Calculated properties

* monoclinic In4FeSbO10 (Pm): r2SCAN+U formation energy -1.79 eV atom⁻¹
* triclinic SnIn2O5 (P-1), treated as non-magnetic: r2SCAN+rVV10 formation energy -1.85 eV atom⁻¹